Task: estimate the r²SCAN+U result for MgMnP4O12 (C2/c) (at 300 K).
Answer: heat capacity weighted anharmonic linewidth percent of frequency 2.6

Q: What does r²SCAN give for monoclinic Ho1 K3 O8 P2 (P2_1/m) (absolute temperature 600 K)?
A: The heat capacity weighted anharmonic linewidth percent of frequency is 5.4.

Q: What does r²SCAN+U give for rhombohedral Cl2 Cu3 H6 Ni1 O6 (R-3m) (absolute temperature 300 K)?
A: The heat capacity weighted anharmonic linewidth percent of frequency is 1.6.

Task: estimate the r²SCAN+U result for CsV(SO4)2 (P-3) (at 600 K).
Answer: heat capacity weighted anharmonic linewidth percent of frequency 4.9

Q: What does r²SCAN give for triclinic Na2Mg(SeO4)2·2H2O (P-1) (absolute temperature 300 K)?
A: The heat capacity weighted anharmonic linewidth percent of frequency is 4.0.

Q: What does r²SCAN give for trigonal Ba1 Ga1 Ge1 H1 (P3m1) (absolute temperature 600 K)?
A: The heat capacity weighted anharmonic linewidth percent of frequency is 3.5.

Q: What does r²SCAN give for tetragonal F1 Na5 O16 Si4 Y4 (I-4) (absolute temperature 300 K)?
A: The heat capacity weighted anharmonic linewidth percent of frequency is 3.1.

Q: What does r²SCAN+U give for Na2Co(SeO4)2·2H2O (P-1) (at 300 K)?
A: The heat capacity weighted anharmonic linewidth percent of frequency is 3.9.